compound & space group & system & method & result \\
\hline
wurtzite aluminium nitride & P6_3mc & Sc at the Al position paired with Be at the Al position, charge 0, spin 1/2, about C1 symmetry & r2SCAN on HSE06 geometries & total net spin on aluminum atoms 0.00 electrons; total net spin on beryllium atoms 0.00 electrons; total net spin on nitrogen atoms 0.99 electrons; total net spin on scandium atoms 0.00 electrons \\
alpha-aluminium oxide & - & Os at the Al position, charge +2, spin 3/2, about C3 symmetry & r2SCAN on HSE06 geometries & total net spin on aluminum atoms 0.06 electrons; total net spin on oxygen atoms 0.96 electrons; total net spin on osmium atoms 1.98 electrons \\